| compound | space group | theory | result |
|---|---|---|---|
| hexagonal HfSnAs₂ (hafnium tin arsenide) | P6̄m2, no. 187 | r2SCAN meta-GGA | nearest neighbours (Hf–As) 2.68 Å; nearest neighbours (Sn–As) 2.85 Å |
| orthorhombic Ba₂Gd(CO₃)₂F₃ | Pbcn, no. 60 | r2SCAN meta-GGA | Curie Weiss temperature -0.30 K |
| monoclinic La₂NI₃ | C2/m, no. 12 | r2SCAN+rVV10 | hole mass (along b) 1.4 m_e; hole mass (at 25° from [101]) 5.8 m_e; hole mass (at 3° from [10−1]) 14 m_e |
| monoclinic Ca₂PtGe (calcium platinum germanide) | P2₁/m, no. 11 | r2SCAN meta-GGA | unscreened plasma energy of free electrons 2.53 eV; least unscreened plasma energy over polarisations 1.05 eV; lowest plasmon 11.76 eV; plasmonic quality −ε1/ε2 at 633 nm 0.10; sunlight absorbed by an opaque piece 52 %; daylight through a 10 nm film 45 % |